First-principles data

| Crystal | System | Functional | Remark | Energy of the transition state less that on the clean surface, both relative to the gas [eV] |
|---|---|---|---|---|
| dissociation step *SiH(CH3)3 → *SiH(CH3)2 + *CH3 on F/Mo(110) with 10.7 F atoms per nm² already on the surface | lateral cell area: 1.12 nm² | optB88-vdW//rev-vdW-DF2 | the same calculation in rev-vdW-DF2 missed its lab check on clean surfaces' barriers; the layer has a lower arrangement that the search missed; the layer rearranges into a higher form than its reference, and a lower one may exist; only an estimate, as no saddle converged; the clean surface's value is doubtful | -0.05 |